Simulation summary

orthorhombic Bi2 Mo1 O6 [Pbca, No. 61] was studied in r²SCAN, where its m_e* along b equals 0.23 m_e and its conduction-band effective mass along a equals 0.31 m_e. Within r²SCAN, orthorhombic N5 Np2 Sr2 [Ima2, No. 46] is found to have a maximum spin moment within an atomic sphere of 1.71 μB and an energy by which the best altermagnetic configuration is favored over the best non-altermagnetic one of -13 meV per magnetic atom. Within r²SCAN, PtAuZn4 [C2/m] is found to have a color coordinate L* of 90, an a* of -1, a b* of 4 and a C* of 4. spinel Ni3O4 was studied in r²SCAN+U, where its g(E_F) equals 0.39 per eV per atom. monoclinic C12H8O2S [P21, No. 4] was studied in r²SCAN+rVV10, where its hole effective mass along b equals 1.4 m_e and its hole effective mass along a equals 9.3 m_e. Within r²SCAN, cubic Mn6 Ni16 P7 [Fm-3m, No. 225] is found to have a maximum spin moment within an atomic sphere of 3.81 μB and an energy by which the best altermagnetic configuration is favored over the best non-altermagnetic one of -75 meV per magnetic atom. Within r²SCAN, tetragonal Nb4 Ta3 Zr1 [P4/mmm, No. 123] (remark: metallic, and in good metals electrons carry most of the heat) is found to have a κ_e at room temperature (Wiedemann–Franz, PBEsol) of 24 W/mK, a bulk-to-shear modulus ratio of 4.49, a longitudinal acoustic velocity of 4.40 km s⁻¹, a transverse sound velocity of 1.82 km s⁻¹, a Debye sound velocity v_D of 2.06 km s⁻¹, a Debye temperature θ_D of 232 K and a lower limit of lattice thermal conductivity of 0.64 W/mK. Within r²SCAN, ZnRuTeO6 [P42nm] is found to have a hole eff. mass (ab plane) of 5.6 m_e and a hole effective mass along the c axis of 1.1 m_e. Within r²SCAN, monoclinic La1 Mn2 Si4 Y1 [Pm, No. 6] is found to have a 5d-projected local density of states at the Fermi level per eV per lanthanum atom of 0.52, a 4f-projected local density of states at the Fermi level per eV per lanthanum atom of 0.087, a 4d-projected local density of states at the Fermi level per eV per yttrium atom of 0.52, a 3d-projected local density of states at the Fermi level per eV per manganese atom of 0.68 and a 3p-projected local density of states at the Fermi level per eV per silicon atom of 0.15. Within r²SCAN shifted to the HSE06 gap, orthorhombic Al1 F5 Zn1 [Immm, No. 71] is found to have a refractive index along the a axis at 589 nm of 1.43, a refractive index along the b axis at 589 nm of 1.41 and a RI at 589 nm (along c) of 1.42. monoclinic Au3 Ba7 Rh1 [Cm, No. 8] was studied in r²SCAN, where its mean atoms-in-molecules (AIM) basin volume for Ba equals 36.7 Å3, its mean atoms-in-molecules (AIM) basin volume for Rh equals 41.5 Å3 and its mean atoms-in-molecules (AIM) basin volume for Au equals 48.2 Å3. Within r²SCAN+rVV10 shifted to the HSE06 gap, trigonal Br2 Er1 Ge1 Tb1 [P3m1, No. 156] is found to have a long-wavelength refractive index of 3.41, an ε_∞ of 11.6, a n at 589 nm of 2.52, a Δn(λ → ∞) of 1.047, an optical anisotropy Δn (589 nm) of 0.708 and a lowest photon energy with direct absorption coefficient α_dir ≥ 1 μm⁻¹ of 0.89 eV. Heusler ScAg2In was studied in r²SCAN, where its wavelength at the reflectance minimum equals 520 nm and its reflectivity at the dip equals 38 %. orthorhombic Al2 In1 Sc2 [Cmmm, No. 65] was studied in r²SCAN (remark: metallic, and in good metals electrons carry most of the heat), where its bulk-to-shear modulus ratio equals 1.45, its longitudinal acoustic velocity equals 6.03 km s⁻¹, its transverse sound velocity equals 3.62 km s⁻¹, its Debye sound velocity v_D equals 4.00 km s⁻¹, its Debye temperature θ_D equals 440 K and its lower limit of lattice thermal conductivity equals 1.0 W/mK. monoclinic Ir3 Se2 Te4 [C2/m, No. 12] was studied in r²SCAN, where its imaginary part of the interband dielectric function at 0.5 eV equals 13, its imaginary part of the interband dielectric function at 0.75 eV equals 14, its imaginary part of the interband dielectric function at 1 eV equals 17, its imaginary part of the interband dielectric function at 1.25 eV equals 14, its imaginary part of the interband dielectric function at 1.5 eV equals 16 and its imaginary part of the interband dielectric function at 2 eV equals 19. Within r²SCAN, monoclinic Ga2 Sc2 Zn3 [C2/m, No. 12] is found to have a wavelength at the reflectance minimum of 440 nm and a reflectivity at the dip of 48 %.